{"compound": "CuPt-ordered AlAs2Ga", "space_group": "R3m, No. 160", "method": "first-order quasi-harmonic phonons in HSE06 (with r2SCAN's k-mesh correction)", "HSE06 share of the thermal expansion from γ > 0 modes offset by γ < 0 modes at 300 K [%]": 17}